First-principles data

Q: What does DFT-PBE give for CO2 [P3221] (at 5 GPa) (remark: doubtful)?
A: The hole mass (harmonic mean over directions) is 1.767 m_e.

Q: What does rSCAN give for Sr2GaVO6 [Fm-3m] (remark: doubtful)?
A: The hole mass (harmonic mean over directions) is 1.162 m_e.

Q: What does DFT-r2SCAN give for rocksalt potassium bromide [No. 225] (under an applied pressure of 1 GPa)?
A: The hole mass (harmonic mean over directions) is 1.306 m_e and the melting point is 1145 K.
Experimentally, KBr (fcc, Fm-3m) at ambient pressure has a melting point of 734 °C.

Task: estimate the LDA (VWN) result for trigonal scandium yttrium nitride (ScYN₂) [No. 156] (with the lattice vectors of ScInN₂).
Answer: hole mass (harmonic mean over directions) 2.043 m_e

Q: What does TPSS give for rhombohedral potassium lithium tantalum oxide (KLiTa₂O₆) [No. 155]?
A: The hole mass (harmonic mean over directions) is 1.952 m_e.

Q: What does DFT-PBEsol give for Y3GeN3O2 [Fmm2] (on the lattice of La3GeN3O2) (remark: doubtful: a control may not isolate what it is meant to, or may not be quite as described)?
A: The hole mass (harmonic mean over directions) is 1.602 m_e.

Q: What does DFT-PBEsol give for tetragonal yttrium sesquioxide [No. 114] (remark: doubtful)?
A: The hole mass (harmonic mean over directions) is 2.744 m_e.

Q: What does WC give for orthorhombic strontium scandium niobium oxide (Sr₂ScNbO₆) [No. 38] (ε_biax = +3% in the (010) plane) (remark: doubtful)?
A: The hole mass (harmonic mean over directions) is 1.473 m_e.